DFT results

[DFT (r2SCAN)] the fcc Cu(111) / 4 atomic planes of fcc Al(111) / fcc Cu(111) junction, listed from the bottom up, matched at 9:7:9 surface cells, strained by up to 1%, each crystal's close-packed rows turned from the last one's by 19° then 19°, the two leads aligned (remark: an idealized interface): d_interlayer (bottom Cu/Al) = 2.15 angstrom, closest Cu–Al contact between the aluminum layer and the copper below it = 2.37 angstrom
[DFT (r2SCAN)] bcc Mo(110) / D022 Al3V(112) junction, stack given from the bottom upwards, 11:3 matched surface cells, coherency strain up to 0.7%, azimuthal misorientation 18° between successive crystals' close-packed rows (remark: an idealized interface): d_int between the lower Mo and the upper Al3V = 2.32 angstrom, nearest-neighbour Mo–Al distance from the lower Mo to the upper Al3V = 2.56 angstrom, nearest-neighbour Mo–V distance from the lower Mo to the upper Al3V = 2.48 angstrom